Calculated properties

Calculations on Ca2Ni14B (space group P42/mnm) with r2SCAN yield a B_0 of 153 GPa.

With r2SCAN, we obtain for tetragonal Ta3Co2Pd2 (space group I4/mmm, No. 139) a B_0 of 216 GPa.

Calculations on orthorhombic GdMnSc22Te12Se24 (space group Pmm2, No. 25) with r2SCAN+rVV10 yield a B_0 of 47 GPa.

With r2SCAN, we obtain for V6O13 (space group C2/m) a B_0 of 184 GPa.

Calculations on rhombohedral KLa3NiPtTe3 (space group R-3m, No. 166) with r2SCAN+D4 yield a B_0 of 47 GPa.

With r2SCAN, we obtain for HfCuGa (space group F-43m) a B_0 of 130 GPa.

Calculations on monoclinic CaMnSiO5 (space group C2/c, No. 15) with r2SCAN yield a B_0 of 149 GPa.

Calculations on Fe2Pd5 (space group C2/c) with r2SCAN yield a B_0 of 174 GPa.